First-principles data

clean h-La2O3(0001) surface, ordered monolayer of the thiol C4H10S (R-SH → RS* + H*, R = butyl, H* on a surface anion), 3.74 molecules per nm², 2 per cell | rev-vdW-DF2 (remark: includes a rearrangement of the surface) | tail gauche bond count: 0 per cell | number of adsorbate–surface bonds averaged over the molecules: 3 per molecule | avg. bond length, adsorbate S to substrate La: 3.10 angstrom
uncoated rutile-phase GeO2(110), ordered monolayer of the carboxylic acid C13H26O2 (R-COOH → RCOO* + H*, R = dodecyl, H* on a surface anion), 3.74 molecules per nm², 2 per cell | rev-vdW-DF2 (remark: sensitive to the slab's thickness) | tail gauche bond count: 0 per cell | number of adsorbate–surface bonds averaged over the molecules: 1.5 per molecule | avg. bond length, adsorbate O to substrate Ge: 2.01 angstrom
bare Au(111), ordered monolayer of the amine C18H39N (R-NH2 → RNH2*, R = octadecyl), 3.92 molecules per nm², 2 per cell | rev-vdW-DF2 (remark: without the herringbone reconstruction; not every molecule is bonded to the surface) | tail gauche bond count: 0 per cell | number of adsorbate–surface bonds averaged over the molecules: 0.5 per molecule | length of the bond between the molecule's nitrogen atom and the surface gold atom: 2.30 angstrom
clean Ag(111) single-crystal surface, ordered monolayer of the carboxylic acid C12H24O2 (R-COOH → RCOO* + ½ H2, R = undecyl), 4.63 molecules per nm², 1 per cell | rev-vdW-DF2 | tail gauche bond count: 0 per cell | number of adsorbate–surface bonds averaged over the molecules: 3 per molecule | avg. bond length, adsorbate O to substrate Ag: 2.34 angstrom
clean Ru(10-10) single-crystal surface, ordered monolayer of the thiol C4H10S (R-SH → RS* + ½ H2, R = butyl), 4.36 molecules per nm², 1 per cell | rev-vdW-DF2 | tail gauche bond count: 0 per cell | number of adsorbate–surface bonds averaged over the molecules: 2 per molecule | avg. bond length, adsorbate S to substrate Ru: 2.35 angstrom
bare RuO2(110), ordered monolayer of the thiol C4H10S (R-SH → RS* + H*, R = butyl, H* on a surface anion), 2.55 molecules per nm², 1 per cell | rev-vdW-DF2 (remark: r2SCAN+rVV10's magnetism here may be an artefact; without spin, though the layer may be magnetic) | tail gauche bond count: 0 per cell | number of adsorbate–surface bonds averaged over the molecules: 1 per molecule | length of the bond between the molecule's sulfur atom and the surface ruthenium atom: 2.30 angstrom
uncoated rutile-phase TiO2(110), ordered monolayer of the phosphonic acid C18H39O3P (R-PO(OH)2 → RPO3H* + H*, R = octadecyl, H* on a surface anion), 5.23 molecules per nm², 2 per cell | rev-vdW-DF2 (remark: sensitive to the slab's thickness; not every molecule is bonded to the surface; protons moved, so the layer isn't quite the equation's product) | tail gauche bond count: 0 per cell | number of adsorbate–surface bonds averaged over the molecules: 1 per molecule | avg. bond length, adsorbate O to substrate Ti: 2.08 angstrom
bare MgO(100), ordered monolayer of the thiol C4H10S (R-SH → RS* + H*, R = butyl, H* on a surface anion), 3.79 molecules per nm², 1 per cell | rev-vdW-DF2 (remark: protons moved, so the layer isn't quite the equation's product) | tail gauche bond count: 0 per cell | number of adsorbate–surface bonds averaged over the molecules: 1 per molecule | length of the bond between the molecule's sulfur atom and the surface magnesium atom: 2.82 angstrom